DFT results

- Br1 Ca1 Cl2 Na1 [P2_1/m]: r2SCAN + spin-orbit coupling r2SCAN gap with the coupling 5.24 eV
- Ba2YTe3 [C2/m]: r2SCAN+rVV10 elastic constant (C46) 16.5 GPa
- Ag2ScInO4 [P-3m1]: r2SCAN shifted to the HSE06 gap refractive index at 589 nm (across c) 2.29, refractive index at 589 nm (along c) 2.18
- NaNiCo3O8 [C2/m]: r2SCAN+U field gradient Vzz (Na) -0.91 ×10²¹ V/m², field gradient's asymmetry (Na) 0.26, quadrupole coupling size (Na) 2.30 MHz, highest NQR line (Na) 1.16 MHz, field gradient Vzz (Ni) -1.50 ×10²¹ V/m², field gradient's asymmetry (Ni) 0.01
- Pt1 Rh1 Sc2 [Fm-3m]: DFT-r2SCAN states at the Fermi level per eV per atom of its element (Sc 3d) 0.38, states at the Fermi level per eV per atom of its element (Rh 4d) 0.48, states at the Fermi level per eV per atom of its element (Pt 5d) 0.32
- Hf1 N8 Ta3 Ti4 [R-3m]: DFT-r2SCAN permittivity at 633 nm (ε1) -18, permittivity at 633 nm (ε2) 3.9
- Cu1 Fe2 Ni1 [Pmmm]: DFT-r2SCAN elastic constant (C44) 110 GPa, elastic constant (C55) 25.7 GPa, elastic constant (C66) 115 GPa
- O6 Sb1 U1 Zn1 [P-31c]: r2SCAN+U mean Bader charge (Zn) 1.40 e, mean Bader charge (U) 2.96 e, mean Bader charge (Sb) 3.08 e, mean Bader charge (O) -1.24 e
- La3In3AlGe2 [P-62m]: DFT-r2SCAN plasma frequency 1.96 eV, rms Fermi velocity 3.15 ×10⁵ m/s, resistivity times mean free path 44.1 ×10⁻¹⁶ Ω m², lowest plasma frequency 1.84 eV, highest plasma frequency 2.20 eV, resistivity times mean free path along best axis 35.4 ×10⁻¹⁶ Ω m²
- insoluble anhydrite (calcium sulphate): DFT-r2SCAN gap slope with pressure 77.7 meV/GPa, calculated gap slope with log volume -5.32 eV, calculated least direct gap slope with log volume -6.06 eV, hydrostatic bulk modulus 68.5 GPa [measured: bulk modulus 56.1 GPa (anhydrite, adiabatic)]
- C5H6LiN3O3 [P21/c]: r2SCAN+rVV10 bulk modulus 25 GPa
- As6 Ca10 O24 Se1 [P-3]: DFT-HSE06 calculated least direct gap 4.22 eV, calculated band gap with spin-orbit coupling 4.10 eV